DFT results

Task: estimate the RPBE//rev-vdW-DF2 result for the step in which adsorbed CH$_{3}$OH and adsorbed Cl react to give adsorbed CH$_{3}$O and adsorbed HCl on W(110).
Answer: activation barrier from reactants adsorbed at infinite separation 1.24 eV

Q: What does RPBE//rev-vdW-DF2 give for the reaction Ru(C6H6)* + O* → Ru(cyclo[CCHCHCHCHCH])* + OH* on Ru(10-11)?
A: The activation barrier from reactants adsorbed at infinite separation is 1.46 eV.

Q: What does RPBE//rev-vdW-DF2 give for the reaction H2* + Cl* → HCl* + H* on Si-terminated Mo3Si(110) (remark: the top lies below the separated reactants or products)?
A: The activation barrier from reactants adsorbed at infinite separation is 0.91 eV.

Task: estimate the RPBE//rev-vdW-DF2 result for the reaction Ti(NH)Cl$_{3}$* + H* → Ti(NH)Cl$_{2}$* + HCl* on the N/Ti-terminated TiN(100) surface (remark: only an estimate, as no saddle converged; a reactant or product has no intact minimum).
Answer: activation barrier from reactants adsorbed at infinite separation 2.56 eV

Task: estimate the optB88-vdW//rev-vdW-DF2 result for the elementary step Al(CH$_{3}$)$_{2}$* + TaBr$_{5}$* → Al(CH$_{3}$)$_{2}$Br* + TaBr$_{4}$* on Al-terminated Al$_{3}$Ta(110) (remark: the same calculation in rev-vdW-DF2 missed its lab check; a lower minimum lies just before the saddle; the top lies below the separated reactants or products).
Answer: activation barrier from reactants adsorbed at infinite separation -0.13 eV

Task: estimate the optB88-vdW//rev-vdW-DF2 result for the reaction Rh(cod)(Cp)* + O* → Rh(cyclo[CH2CH2CHCHCH2CHCHCH])(Cp)* + OH* on Rh(111) precovered with 5.1 O per nm² (1.57 nm² cell, cod: 1,5-cyclooctadiene) (remark: the same calculation in rev-vdW-DF2 missed its lab check on clean surfaces' barriers).
Answer: activation barrier from reactants adsorbed at infinite separation 1.28 eV

Q: What does r2SCAN+rVV10//rev-vdW-DF2 give for I* + H$_{2}$* → H* + HI* on Cu(111) (remark: the same calculation in rev-vdW-DF2 missed its lab check; probably too high; only an estimate, as no saddle converged)?
A: The activation barrier from reactants adsorbed at infinite separation is 1.27 eV.

Task: estimate the rev-vdW-DF2 result for the step in which adsorbed CH$_{3}$NCH and adsorbed O react to give adsorbed CH$_{3}$NC and adsorbed OH on Mo(111) (remark: this method missed its lab check).
Answer: activation barrier from reactants adsorbed at infinite separation 0.77 eV

Q: What does optB88-vdW//rev-vdW-DF2 give for the elementary step MoI* + H* → Mo* + HI* on tetragonal MoSi$_{2}$(112) with Si termination (remark: the same calculation in rev-vdW-DF2 missed its lab check)?
A: The activation barrier from reactants adsorbed at infinite separation is 2.57 eV.

Task: estimate the RPBE//rev-vdW-DF2 result for the step NbF$_{2}$* + H* → NbF* + HF* on NbSi$_{2}$(10$\bar{1}$2) with Si termination (remark: the surface itself rearranges; the saddle is only one stage's, and another may be higher; DFT didn't follow the whole path; the saddle is mainly another motion than the bond's breaking).
Answer: activation barrier from reactants adsorbed at infinite separation 1.14 eV

Q: What does rev-vdW-DF2 give for the reaction Ir(EtCp)* + O* → Ir* + cyclo[C(CH2CH3)(O)CHCHCHCH]* on Ir(211) (remark: this method missed its lab check; the saddle is only one stage's, and another may be higher; DFT didn't follow the whole path)?
A: The activation barrier from reactants adsorbed at infinite separation is 2.79 eV.

Task: estimate the RPBE//rev-vdW-DF2 result for the reaction TiCpCl2* + AlH3Cl* → TiHCpCl2* + AlH2Cl* on Al-terminated Al3Ti(110) (remark: only an estimate, as no saddle converged).
Answer: activation barrier from reactants adsorbed at infinite separation 0.47 eV